Computed values

Calculations on Mg/Ta co-substituted Pca2₁ Hf0.5Zr0.5O2 (Mg on 3.12% of cation sites, Ta on 6.25% of cation sites) (no applied stress, random alloy modelled by one Zr15Hf14Ta2MgO64 SQS, single-domain, axis convention: 1 the longest axis, 3 parallel to P on the fluorite-referenced branch) with DFT (PBEsol) (remark: not checked against measurements) yield a C11 of 367 GPa, a C22 of 381 GPa, a C33 of 371 GPa, a C23 of 125 GPa, a C13 of 109 GPa and a C12 of 143 GPa.

Calculations on polar orthorhombic (Pca21) Hf0.25Zr0.75O2 with Si on 3.12% of the cation sites (stress-free, one quasi-random Zr24Hf7SiO64 cell, single domain, axis 1 the long one and 3 along the polarization as counted from fluorite) with DFT-LDA (remark: not checked against measurements) yield a C11 of 373 GPa, a C22 of 389 GPa, a C33 of 382 GPa, a C23 of 137 GPa, a C13 of 124 GPa and a C12 of 151 GPa.

Calculations on wurtzite Zn0.67Mg0.33O with Be on 4.17% of the cation sites (stress-free, one quasi-random Zn30Mg16Be2O48 cell, single domain) with r2SCAN+rVV10 (remark: not checked against measurements) yield a C11 of 212 GPa, a C12 of 124 GPa, a C13 of 110 GPa, a C33 of 202 GPa and a C44 of 45 GPa.

With HSE06 hybrid DFT, we obtain for Ba/Mo co-substituted Pca2₁ ZrO2 (Ba on 3.12% of cation sites, Mo on 3.12% of cation sites) (no applied stress, random alloy modelled by one Zr30BaMoO64 SQS, single-domain, axis convention: 1 the longest axis, 3 parallel to P on the fluorite-referenced branch) (remark: not checked against measurements) a C11 of 223 GPa, a C22 of 352 GPa, a C33 of 347 GPa, a C23 of 123 GPa, a C13 of 57 GPa and a C12 of 92 GPa.

Calculations on polar orthorhombic (Pca21) Hf0.5Zr0.5O2 with uncompensated vacancies on 3.12% of the O sites ((001) film at -2% biaxial strain, one quasi-random Hf16Zr16O62 cell, single domain, axis 1 the long one and 3 along the polarization as counted from fluorite) with r2SCAN meta-GGA (remark: not checked against measurements) yield a C11 of 437 GPa, a C22 of 396 GPa, a C33 of 394 GPa, a C23 of 142 GPa, a C13 of 134 GPa and a C12 of 194 GPa.

With DFT-LDA, we obtain for the polar Pca2₁ phase of Hf0.5Zr0.5O2 with 3.12 cat.% Ga and F on 1.56% of anion sites (no applied stress, random alloy modelled by one Zr16Hf15GaO63F SQS, single-domain, axis convention: 1 the longest axis, 3 parallel to P on the fluorite-referenced branch) (remark: not checked against measurements) a C11 of 396 GPa, a C22 of 397 GPa, a C33 of 388 GPa, a C23 of 135 GPa, a C13 of 125 GPa and a C12 of 158 GPa.

With HSE06 hybrid DFT, we obtain for calcium-doped wurtzite ZnS (25% of cation sites) (stress-free, Zn36Ca12S48 SQS supercell, one configuration, monodomain) (remark: not checked against measurements) a C11 of 85 GPa, a C12 of 47 GPa, a C13 of 42 GPa, a C33 of 73 GPa and a C44 of 20 GPa.

Calculations on polar orthorhombic (Pca21) ZrO2 with Zn on 6.25% of the cation sites and Mo on 6.25% of the cation sites (stress-free, one quasi-random Zr28Zn2Mo2O64 cell, single domain, axis 1 the long one and 3 along the polarization as counted from fluorite) with HSE06 hybrid DFT (remark: not checked against measurements) yield a C11 of 230 GPa, a C22 of 347 GPa, a C33 of 358 GPa, a C23 of 113 GPa, a C13 of 57 GPa and a C12 of 82 GPa.

With DFT (PBEsol), we obtain for the polar Pca2₁ phase of Hf0.5Zr0.5O2 with 6.25 cat.% Sc and H on 3.12% of anion sites (no applied stress, random alloy modelled by one Hf15Zr15Sc2O62H2 SQS, single-domain, axis convention: 1 the longest axis, 3 parallel to P on the fluorite-referenced branch) (remark: not checked against measurements) a C11 of 370 GPa, a C22 of 376 GPa, a C33 of 373 GPa, a C23 of 126 GPa, a C13 of 114 GPa and a C12 of 145 GPa.